First-principles data

a P vacancy near the interface of Al2O3 on In-terminated InP(001), 2.0 Å into the InP from interface 1, the upper cation-terminated (001) face of InP against Al2O3, at a site bonded to 4 In, Fermi level at the VBM of InP, against black P | r2SCAN (remark: one site in one model; not checked against measurements) | formation energy (q = +3) 1.67 eV | formation energy (q = +2) 1.92 eV
HCOO adsorbate on Mo(110) precovered with ethylcyclopentadienyl at an areal density of 2.3 nm⁻², slab area 1.75 × 10⁻¹⁴ cm² per cell | rev-vdW-DF2 (remark: this method missed its lab check on clean surfaces) | formation energy relative to H$_2$O(g), CH$_4$(g) and H$_2$(g) -0.09 eV
As on Si's site near the interface of SiO2 on Si0.75Ge0.25(001) strained to Si, 1.2 Å into the amorphous SiO2 from interface 1, at a site bonded to 4 O, Fermi level at the VBM of Si0.75Ge0.25, against grey As and Si | HSE06 (remark: one site in one model; includes a wider rearrangement of the stack; not checked against measurements) | formation energy (q = +1) 5.17 eV | formation energy (q = 0) 5.49 eV
an O vacancy near the interface of amorphous HfO2 on monolayer WS2, 4.3 Å into the amorphous HfO2 from interface 2, at a site bonded to 4 Hf, Fermi level at the VBM of monolayer WS2, against O2 molecules | HSE06+D3(BJ) (remark: one site in one model; includes a wider rearrangement of the stack; not converged with the cell's size; a lower structure may be missing; not checked against measurements) | formation energy (q = +2) 0.20 eV
CH$_3$CH$_2$O on Cp-precovered Rh(111) (1.9 Cp/nm²), slab area 1.57 × 10⁻¹⁴ cm² per cell | rev-vdW-DF2 (remark: this method missed its lab check on clean surfaces) | formation energy relative to CH$_4$(g), H$_2$O(g) and H$_2$(g) 1.36 eV
HCOO adsorbed on Ru(0001) already carrying 2.9 CH$_2$CHCH$_2$ adsorbates per square nanometre, slab area 1.02 × 10⁻¹⁴ cm² per cell | r2SCAN+rVV10//rev-vdW-DF2 (remark: the same calculation in rev-vdW-DF2 missed its lab check on clean surfaces) | formation energy relative to H$_2$O(g), CH$_4$(g) and H$_2$(g) 0.54 eV | change in E$_{ads}$ with respect to the pristine surface (positive = less strongly bound) -0.19 eV
[CH3][N]1[Si]2[N]([CH3])[C]12[CH3] adsorbed on Ni(111) | optB88-vdW//rev-vdW-DF2 (remark: the same calculation in rev-vdW-DF2 missed its lab check) | E$_f$ (vs. CH$_4$(g), NH$_3$(g), SiH$_4$(g), H$_2$(g)) 1.97 eV
a-In-Zn-O (In:Zn = 1:3) containing an O_i defect, at a site where it rests at charge 0 as a peroxide ion, with O bonded to Zn at 1.94 Å, Zn at 2.08 Å, Zn at 2.15 Å, and O bonded to Zn at 1.99 Å, Zn at 2.14 Å, Zn at 2.29 Å, Fermi level at the conduction band minimum, against ½O2 | HISS (remark: a learned potential made the glass; not checked against measurements, and a related check on crystals missed; one site in one model; includes a lasting rearrangement of the glass) | defect formation energy, q = -2 -1.27 eV
Ga substituting for Hf near the a-HfO$_2$/a-In$_3$GaZn$_2$O$_8$ interface, 1.4 Å into the amorphous HfO2 from interface 1, at a site bonded to 6 O, Fermi level at the VBM of amorphous In3GaZn2O8, against α-Ga and hcp Hf | HSE06 (remark: one site in one model; a hybrid's energy for a metal is a doubtful reference; not checked against measurements) | formation energy (q = 0) 7.53 eV | formation energy (q = -1) 7.71 eV
OH adsorbed on Ru/Si-terminated CsCl-type RuSi(110) precovered with 10.3 O per nm², 0.97 nm² cell | r2SCAN+rVV10//rev-vdW-DF2 (remark: the same calculation in rev-vdW-DF2 missed its lab check on clean surfaces; the surface itself rearranges; the layer rearranges into a lower form than its reference; may include a further rebuilding of the surface) | formation energy (reference species: H$_2$O(g), H$_2$(g)) -1.01 eV | change in E$_{ads}$ with respect to the pristine surface (positive = less strongly bound) -0.60 eV
SiHI$_2$ adsorbed on Si-terminated TaSi$_2$(10$\bar{1}$2) precovered with 7.9 Br per nm², slab area 1.53 × 10⁻¹⁴ cm² per cell | rev-vdW-DF2 (remark: this method missed its lab check on clean surfaces; the surface itself rearranges; the layer has a lower arrangement that the search missed; may include a further rebuilding of the surface) | formation energy relative to HI(g), SiH$_4$(g) and H$_2$(g) -1.05 eV
In substituting for Hf near the a-HfO$_2$/a-InGaZn$_4$O$_7$ interface, 2.0 Å from interface 2 into the amorphous HfO$_2$ layer, 8 O neighbours, Fermi level at the valence-band maximum of amorphous InGaZn$_4$O$_7$, elemental references tetragonal In and hcp Hf | HSE06 (remark: one site in one model; includes a wider rearrangement of the stack; not converged with the cell's size; a hybrid's energy for a metal is a doubtful reference; not checked against measurements) | formation energy (q = 0) 7.57 eV
adsorbed SiClOCH$_3$ on the silicon-terminated (210) surface of HfSi (indexed with b < c < a) | RPBE//rev-vdW-DF2 (remark: the same calculation in rev-vdW-DF2 missed its lab check) | formation energy against CH$_4$(g), H$_2$O(g), SiH$_4$(g), HCl(g) and H$_2$(g) -0.33 eV
adsorbed atomic H on Si-terminated NiSi$_2$(111) precovered with 7.8 × 10¹⁴ Cl atoms/cm², slab area 1.15 × 10⁻¹⁴ cm² per cell | r2SCAN+rVV10//rev-vdW-DF2 (remark: the same calculation in rev-vdW-DF2 missed its lab check on clean surfaces) | ΔE$_{form}$, H$_2$(g) reference 0.09 eV | change in E$_{ads}$ with respect to the pristine surface (positive = less strongly bound) 0.50 eV
CH2 adsorbed on Si-terminated CoSi2(111) precovered with 5.4 N per nm², 1.12 nm² cell | optB88-vdW//rev-vdW-DF2 (remark: the same calculation in rev-vdW-DF2 missed its lab check on clean surfaces; the surface itself rearranges; the layer rearranges into a lower form than its reference; may include a further rebuilding of the surface; the layer is metastable) | formation energy (reference species: CH$_4$(g), H$_2$(g)) 0.80 eV | change in E$_{ads}$ with respect to the pristine surface (positive = less strongly bound) -0.01 eV
substitutional F at the O site in amorphous InGaZnO$_4$, O position with first-shell Ga at 1.84, 1.88 Å and Zn at 2.03 Å in the undefected host, E$_F$ at the CB minimum, (1/2)F$_2$ and (1/2)O$_2$ as energy references | DD-PBE0 (remark: a learned potential made the glass; not checked against measurements; one site in one model; includes a lasting rearrangement of the glass) | defect formation energy, q = +1 -0.33 eV
V_As near the HfO$_2$/GaAs(110) interface, 3.1 Å into the GaAs from interface 1, the upper (110) face of GaAs against HfO2, at a site bonded to 4 Ga, Fermi level at the VBM of GaAs, against grey As | HSE06 (remark: one site in one model; the defect moves or rebonds away from this site; not checked against measurements) | formation energy (q = +1) 1.70 eV | formation energy (q = 0) 2.50 eV | formation energy (q = -1) 2.88 eV | formation energy (q = -2) 4.24 eV
an In vacancy near the interface of Al2O3 on As-terminated In0.5Ga0.5As(001), 2.3 Å into the In0.5Ga0.5As from interface 2, the lower As-terminated (001) face of In0.5Ga0.5As against Al2O3, at a site bonded to 4 As, Fermi level at the VBM of In0.5Ga0.5As, against tetragonal In | HISS (remark: one site in one model; includes a wider rearrangement of the stack; a hybrid's energy for a metal is a doubtful reference; not checked against measurements) | formation energy (q = -2) 4.35 eV | formation energy (q = -3) 5.91 eV
near-interface Ga vacancy in a pseudomorphic Al$_{0.5}$Ga$_{0.5}$N/GaN(0001) heterostructure, 1.0 Å into GaN from interface 1, Ga-face (0001) GaN against Al$_{0.5}$Ga$_{0.5}$N, site bonded to 4 N, E$_F$ at the GaN VBM, μ_Ga from α-Ga | HSE06 (remark: one site in one model; a hybrid's energy for a metal is a doubtful reference; not checked against measurements) | formation energy (q = 0) 7.80 eV | formation energy (q = -1) 9.16 eV | formation energy (q = -2) 10.97 eV | formation energy (q = -3) 13.19 eV
F on O's site in amorphous Ga-Zn oxide (Ga:Zn = 5:1), at an O site originally bonded to Ga at 1.86 Å, Ga at 1.86 Å, Ga at 1.95 Å, Fermi level at the conduction band minimum, against ½F2 and ½O2 | DD-PBE0 (remark: a learned potential made the glass; not checked against measurements; one site in one model) | defect formation energy, q = +1 0.64 eV | defect formation energy, q = -1 -0.96 eV
atomic H adsorbed on Ir(211) precovered with 1.8 CH2CHCH2 per nm², 1.09 nm² cell | r2SCAN+rVV10//rev-vdW-DF2 (remark: the same calculation in rev-vdW-DF2 missed its lab check on clean surfaces) | ΔE$_{form}$, H$_2$(g) reference -0.88 eV | change in E$_{ads}$ with respect to the pristine surface (positive = less strongly bound) 0.04 eV
a-In-Zn-O (In:Zn = 2:1) containing an O_i defect, at a site where it rests at charge 0 as a peroxide ion, with O bonded to In at 2.26 Å, In at 2.31 Å, In at 2.34 Å, and O bonded to In at 2.22 Å, In at 2.33 Å, Zn at 2.47 Å, Fermi level at the conduction band minimum, against ½O2 | DD-PBE0 (remark: a learned potential made the glass; not checked against measurements, and a related check on crystals missed; one site in one model; includes a lasting rearrangement of the glass) | defect formation energy, q = -2 -1.36 eV
Hf(N(CH$_3$)$_2$)3(NH) adsorbed on the Hf/N-terminated (100) surface of HfN | optB88-vdW//rev-vdW-DF2 (remark: the same calculation in rev-vdW-DF2 missed its lab check) | ΔE$_f$ [Hf(s), CH$_4$(g), NH$_3$(g), H$_2$(g) reference] -0.91 eV
CH$_2$NH$_2$ adsorbed on θ-CuAl$_2$(101) (Al/Cu-terminated) | r2SCAN+rVV10//rev-vdW-DF2 (remark: the same calculation in rev-vdW-DF2 missed its lab check) | formation energy relative to CH$_4$(g), NH$_3$(g) and H$_2$(g) 0.54 eV